1. dried amorphous SiO2, with strained, exposed Si and 1.4 free OH per nm², O atom (bonded to H and C, and to Si of the surface) of intact adsorbed MeOH, coverage 0.69 per nm²: r2SCAN+rVV10 (remark: one small patch, and a learned potential made the glass; the surface is metastable, as it has a lower form) r(O-H) 0.97 Å, r(O-C) 1.46 Å, adsorbate–substrate bond distance d(O–Si) 1.84 Å, vertical distance above the highest heavy atom of the adsorbate-free surface 0.1 Å
2. bare monoclinic-phase HfO2 (001) substrate, surface O atom (bonded to H and 2 Hf; 0.2 Å above the adsorbate-free surface's top heavy atom) beside reacted H2O (split into OH (on Hf) and H (on O)), coverage 0.95 per nm²: r2SCAN+rVV10 (remark: the surface is metastable, as it has a lower form; other products may be lower) r(O-H) 0.96 Å, shortest O–Hf bond length 2.07 Å, largest bond length d(O–Hf) 2.34 Å
3. hydroxylated (1-102)-oriented α-Al2O3 slab with 4.1 singly coordinated and 4.1 bridging OH groups per nm², surface O atom (bonded to H and Al; accepting an H bond from O; level with the surface's top heavy atom; one of 5 alike): r2SCAN+rVV10 r(O-H) 0.96 Å, r(O-Al) 1.79 Å, H···A hydrogen-bond length (accepted from O) 1.65 Å